{"formula": "aqueous SiH(OH)-Si on an edge of a ten-atom cage cut from silicon and capped with H, as on a (100) face", "case": "unreacted, with the bond to be attacked shown as a dash", "xc": "B3LYP-D4/C-PCM", "Si-Si distance (bond to the leaving group) [Å]": 2.351}
{"formula": "second intermediate in the aqueous cleavage of the Si-Si bond of SiH3-SiH3 (a cluster model of silicon) by water (helped by NH3)", "case": "3 further explicit waters, etchant at 1 mol/L, associative path; at this point: with the bond broken and a new group on the center", "xc": "B3LYP-D4/C-PCM", "Si-Si distance (bond to the leaving group) [Å]": 4.257, "Si-O distance (new bond) [Å]": 1.660, "angle between the new bond and the bond to the leaving group [degrees]": 41}